Relaxed structures from a DFT study of these cases:
- solid Re(C7H15O2)O3 (C7H15O2 has SMILES COC(C)(C)C(C)(C)[O-]); molecular crystal
- gaseous Re(C7H15O2)O3 (C7H15O2 has SMILES COC(C)(C)C(C)(C)[O-])

They can include metastable forms, forms that only their symmetry keeps from distorting, and reference structures, such as a clean host or a free molecule. Many lattices were held, and may come from another functional.

The crystal (Re(C7H15O2)O3), relaxed in rev-vdW-DF2 with the lattice free:
{"group": "Pbca", "cell": {"a": 8.231, "b": 10.843, "c": 22.755}, "sites": [["C", "8c", 0.0146, 0.6078, 0.6777], ["C", "8c", 0.0328, 0.7168, 0.7196], ["C", "8c", 0.0507, 0.1463, 0.8837], ["C", "8c", 0.0751, 0.7272, 0.0366], ["C", "8c", 0.0818, 0.0029, 0.7946], ["C", "8c", 0.0925, 0.0361, 0.9225], ["C", "8c", 0.1936, 0.2351, 0.8791], ["H", "8c", 0.0026, 0.0351, 0.0784], ["H", "8c", 0.0245, 0.1599, 0.4618], ["H", "8c", 0.0379, 0.5133, 0.2496], ["H", "8c", 0.0555, 0.7051, 0.5012], ["H", "8c", 0.0674, 0.5823, 0.3203], ["H", "8c", 0.0868, 0.2492, 0.2659], ["H", "8c", 0.0989, 0.7064, 0.1988], ["H", "8c", 0.0994, 0.6863, 0.7589], ["H", "8c", 0.112, 0.0657, 0.9682], ["H", "8c", 0.1564, 0.1763, 0.36], ["H", "8c", 0.1897, 0.6778, 0.0295], ["H", "8c", 0.2074, 0.5051, 0.4075], ["H", "8c", 0.2102, 0.6935, 0.852], ["H", "8c", 0.2118, 0.0265, 0.7923], ["H", "8c", 0.247, 0.2477, 0.4227], ["O", "8c", 0.0051, 0.0212, 0.6397], ["O", "8c", 0.0919, 0.7123, 0.5928], ["O", "8c", 0.0935, 0.2407, 0.1125], ["O", "8c", 0.1788, 0.5584, 0.6679], ["O", "8c", 0.1894, 0.0583, 0.54], ["Re", "8c", 0.1654, 0.1085, 0.6121]]}

A free molecule (7 C, 15 H, 5 O and 1 Re atoms), relaxed in rev-vdW-DF2:
28
pbc="F F F"
H -2.342 0.318 -2.255
H -2.626 1.226 -0.734
H -1.394 1.803 -1.93
H 2.409 -1.338 1.792
H 1.417 -0.092 2.588
H 2.515 0.351 1.245
H 0.582 -2.812 1.049
H -0.493 -1.818 2.06
H -0.917 -2.134 0.351
H -1.733 1.731 1.287
H -0.666 0.887 2.419
H -1.923 -0.026 1.54
H -0.039 2.584 -0.344
H 1.103 2.16 0.938
H 1.393 1.599 -0.735
O 0.571 0.493 -3.177
O -0.779 -1.962 -2.682
O 1.942 -1.905 -3.172
O 1.384 -1.034 -0.629
O -0.894 0.061 -0.862
C -1.869 0.923 -1.471
C 1.831 -0.419 1.622
C -0.088 -1.94 1.045
C -1.192 0.789 1.458
C 0.621 1.786 0.024
C 0.714 -0.709 0.624
C -0.191 0.528 0.334
Re 0.664 -1.05 -2.383
